First-principles data

## CaMgNiGe2 (space group I-4m2), neutral interstitial oxygen (O_i), 25 atoms per supercell, pure elements as reference
PBEsol results
energy of formation: -2.16 eV

## Ta2NbV2N5 (space group P3m1), neutral Nb-on-Ta antisite (site 2 of 2), 40-atom cell, from the pure elements
r²SCAN results
energy of formation: 0.04 eV

## SnSi2 (space group P2/m), neutral antisite silicon on the tin sublattice (Si_Sn) (next to 2 Si and 2 Sn), Sn-rich limit, 24-atom supercell
HSE06 results
energy of formation: -0.44 eV

## Pd7Al (space group Fm-3m), neutral palladium vacancy defect (Vac_Pd) (next to 12 Pd), Al-rich limit, 32-atom supercell
r²SCAN results
energy of formation: 0.99 eV

## Rh3CuAl4 (space group Pmmm), neutral antisite aluminum on the rhodium sublattice (Al_Rh) (site 1 of 2), 32 atoms per supercell, pure elements as reference
BEEF-vdW results
energy of formation: 2.41 eV

## La2MnRh4Ge3 (space group P-4m2), neutral rhodium vacancy defect (Vac_Rh) (site 2 of 3), 30 atoms per supercell, pure elements as reference
r2SCAN+rVV10 results
remark: not the ground state; doubtful: it includes the strain energy of another functional's geometry
energy of formation: 2.21 eV

## BaBS3 (space group P1), neutral sulfur vacancy defect (Vac_S) (site 1 of 6), 30 atoms per supercell, pure elements as reference
HSE06 results
energy of formation: 2.16 eV

## Mg2TaPd9 (space group P4/mmm), neutral interstitial hydrogen (H_i), 24 atoms per supercell, pure elements as reference
r2SCAN-L results
remark: doubtful: it includes the strain energy of another functional's geometry
energy of formation: -0.45 eV

## RbKPb2As2 (space group P3m1), neutral interstitial lithium (Li_i), 24 atoms per supercell, pure elements as reference
r2SCAN+rVV10 results
remark: doubtful
energy of formation: 0.24 eV

## Cd2Hg4STe5 (space group P3m1), neutral Te vacancy (site 1 of 5), 36-atom cell, from the pure elements
PBEsol results
remark: doubtful: the cell, or its vacuum, may be too small for this result
energy of formation: 1.52 eV

## Hf2STe3 (space group C2/m), neutral hafnium vacancy defect (Vac_Hf) (8-fold site), 36 atoms per supercell, pure elements as reference
rVV10 results
energy of formation: 4.05 eV

## Ca3MgIn12 (space group P4/mmm), neutral interstitial helium (He_i), 32 atoms per supercell, pure elements as reference
r²SCAN results
remark: doubtful
energy of formation: 1.86 eV

## GeSi4 (space group I4_1/a), neutral silicon vacancy defect (Vac_Si), Si-rich limit, 40-atom supercell
r2SCAN+SOC results
energy of formation: 3.90 eV

## Si7Ge2Sn5 (space group Cm), neutral germanium vacancy defect (Vac_Ge) (next to 1 Si and 3 Sn), 42 atoms per supercell, pure elements as reference
PBEsol results
remark: doubtful
energy of formation: 1.25 eV

## Hf7TiC6N2 (space group Cm), neutral nitrogen vacancy defect (Vac_N) (site 1 of 2), 32 atoms per supercell, pure elements as reference
r²SCAN results
remark: doubtful
energy of formation: 3.82 eV

## Ca5As4P4 (space group C2/m), neutral arsenic vacancy defect (Vac_As), 26 atoms per supercell, pure elements as reference
PET-OMat-S+D3(BJ) (machine-learned potential) results
energy of formation: 1.45 eV

## SrNiGe3 (space group I4mm), neutral strontium vacancy defect (Vac_Sr), 25 atoms per supercell, pure elements as reference
HSE06 results
remark: doubtful: it includes the strain energy of another functional's geometry
energy of formation: 3.18 eV

## In3N2As (space group Cm), neutral N vacancy (site 4 of 4), 36-atom cell, from the pure elements
HSE06 results
remark: doubtful: it includes the strain energy of another functional's geometry
energy of formation: 1.22 eV

## CaCu12 (space group C2/m), neutral copper vacancy defect (Vac_Cu) (site 2 of 3), Ca-rich limit, 26-atom supercell
PET-MAD-S 1.6 (machine-learned potential) results
energy of formation: 0.91 eV

## PtCu6Zn (space group P4/mmm), neutral antisite platinum on the copper sublattice (Pt_Cu) (site 1 of 2), 32 atoms per supercell, pure elements as reference
LDA results
remark: doubtful: it includes the strain energy of another functional's geometry
energy of formation: -0.54 eV

## In5Ga2AsSb6 (space group Cm), neutral gallium vacancy defect (Vac_Ga) (next to 4 Sb), 42 atoms per supercell, pure elements as reference
r2SCAN+D3(BJ) results
energy of formation: 2.66 eV

## Ca2SnSe4 (space group Cmmm), neutral tin self-interstitial (Sn_i), 28 atoms per supercell, pure elements as reference
r²SCAN results
energy of formation: -0.22 eV

## TaSn2SSe5 (space group P3m1), neutral Se vacancy (site 4 of 5), 36-atom cell, from the pure elements
HSE06+D3(BJ) results
remark: doubtful: it includes the strain energy of another functional's geometry
energy of formation: 1.86 eV

## Pt3Ag3Te8 (space group R-3m), neutral Ag-on-Te antisite (next to 1 Ag and 3 Pt), 28-atom cell, from the pure elements
r²SCAN results
energy of formation: 1.48 eV